Computed values

Compound & System & Method & Remark & Arrhenius activation energy for reaction from the adsorbed state (250 °C) [eV] & log10 of the prefactor of the reaction from the adsorbed state in s⁻¹ at 250 °C & log10 of the forward rate constant from the adsorbed state (s⁻¹) at 250 °C & log10 of the back-reaction rate constant in s⁻¹ at 250 °C & log10 of the reactive uptake coefficient at 250 °C \\
\hline
amorphous Ta2O5 with 4.7 OH per nm² & reaction O-H* + HfCl4 → O-HfCl3* + HCl at a full inhibitor layer of (dimethylamino)trimethylsilane (bound by SiMe3(NMe2) + H* → SiC3H9* + C2H7N; 3.9 per nm²), less one molecule per cell,, 1.27 nm² cell, gas at 10 Pa & transition-state theory on r2SCAN+rVV10 & not checked against measurements; one patch of a glass that a learned potential made; the slab has a lower form; with estimated vibrations & 0.99 & 13.1 & 3.5 & 11.8 & -5.9 \\
amorphous SiO$_2$ film surface with an areal OH density of 4.1/nm² & reaction O-H* + AlEt3 → O-AlEt2* + C2H6 (AlEt3 = triethylaluminium), surface cell area 1.45 nm², p = 10 Pa & transition-state theory on r2SCAN+rVV10 & this method missed its lab check on sticking probabilities; one patch of a glass that a learned potential made; the slab has a lower form & 0.16 & 13.3 & 11.8 & -6.1 & 0.0 \\